| Crystal | Symmetry | Theory | Result |
|---|---|---|---|
| rhombohedral Mo3Se4 | R-3 | r2SCAN | intermediate-to-maximum principal plasma frequency ratio 1; solar absorptivity of a planar surface 63 %; luminous transmittance in daylight (200 nm film) 0.00 %; quasi-static Q_LSPR (−ε1/ε2) at 555 nm 0.00; 555 nm reflectivity 38 %; polarization contrast in reflectance at 555 nm 2 points |
| orthorhombic Sc3Ni2Zn9 | Immm | r2SCAN | intermediate-to-maximum principal plasma frequency ratio 0.87; solar absorptivity of a planar surface 35 %; luminous transmittance in daylight (10 nm film) 31 %; quasi-static Q_LSPR (−ε1/ε2) at 800 nm 0.72; 800 nm reflectivity 70 %; polarization contrast in reflectance at 800 nm 15 points |
| La3Au2N | Cmcm | r2SCAN+rVV10 | intermediate-to-maximum principal plasma frequency ratio 0.95; solar absorptivity of a planar surface 47 %; luminous transmittance in daylight (10 nm film) 51 %; quasi-static Q_LSPR (−ε1/ε2) at 633 nm 0.44; 633 nm reflectivity 53 %; polarization contrast in reflectance at 633 nm 11 points |
| orthorhombic Y3Ge4 | Cmcm | r2SCAN | intermediate-to-maximum principal plasma frequency ratio 0.94; solar absorptivity of a planar surface 47 %; luminous transmittance in daylight (10 nm film) 23.5 %; quasi-static Q_LSPR (−ε1/ε2) at 555 nm 0.00; 555 nm reflectivity 49 %; polarization contrast in reflectance at 555 nm 7 points |